We ran r2SCAN on Ti2OsIr2Ge2 (space group I-42d) and found that its average volume per atom is 15 Å³ per atom.